overlayer of HfO2 on (001)-oriented GaAs terminated by gallium atoms, mean line of the regular O atoms inside the amorphous HfO2 in a stack by PBEsol ΔSCF on HSE06 geometries (remark: one small model of the interface) -> core-level O 1s binding energy (from the valence band maximum of GaAs, calibrated to one measured line) 530.21 eV
glassy InGaZnO4, O atom (bonded to 1 In, 1 Ga and 1 Zn at 1.84 to 2.08 Å), non-defective cell, melt-quench realization 8 by DFT-r2SCAN (remark: such values missed their lab check; a learned potential made the glass) -> quadrupole coupling C_Q of ¹⁷O 5.36 MHz, field-gradient asymmetry η 0.20
hydrogen interstitial (H_i) in a-In-Ga-Zn-O with In:Ga:Zn = 2:2:1, 168-atom supercell, sample 6 by DD-PBE0 (remark: a learned potential made the glass; the activation energy is too high, to judge by measurements; corrected for the glass's own relaxation) -> long-range migration barrier from the deepest site (charge +1) 1.27 eV
model native oxide of Cu: Cu2O(100), bridging OH coverage 5.6 per nm², reaction Ru(EtCp)2 → C14H17Ru* + H* (by C-H scission, and then H2O leaves to the gas; Ru(EtCp)2 = bis(ethylcyclopentadienyl)ruthenium) at a full inhibitor layer of bis(dimethylamino)dimethylsilane (bound by SiMe2(NMe2)2 + H* → SiC4H12N* + C2H7N; 1.4 per nm²), 1.43 nm² surface unit cell, gas-phase pressure of 10 Pa by transition-state theory on rev-vdW-DF2//r2SCAN+rVV10 (remark: not checked against measurements; with estimated vibrations) -> Arrhenius activation energy of the reaction from the adsorbed state (250 °C) 1.48 eV, log10 of the rate constant of the reaction from the adsorbed state in s⁻¹ (250 °C) -1.3, log10 of the reverse rate constant in s⁻¹ (250 °C) 10.6, Arrhenius activation energy of desorption of the gaseous product (250 °C) 0.56 eV, log10 of the rate constant of desorption of the gaseous product in s⁻¹ (250 °C) 11.1, log10 of the reaction probability per collision (250 °C) -14.2